Q: What does DFT (PBEsol) give for tetragonal Ba₂CaCu₂ZnO₆ (P4/mmm, tetragonal)?
A: The formation enthalpy is -1.84 eV per atom.

Task: estimate the AM05 result for the (001) surface of orthorhombic LaFeAl₄ (Pmma, orthorhombic) (6.9 Å slab).
Answer: vacuum work function 2.62 eV

Q: What does r2SCAN meta-GGA give for the (112̄0) surface of hexagonal Ru₂Co (P6̄m2, hexagonal) (4.0 Å slab)?
A: The surface energy γ is 2.88 J/m^2.

Task: estimate the HSE06 hybrid DFT result for tetragonal NdZnAsO (P4/nmm, tetragonal).
Answer: largest atomic spin magnetic moment 2.875 μ_B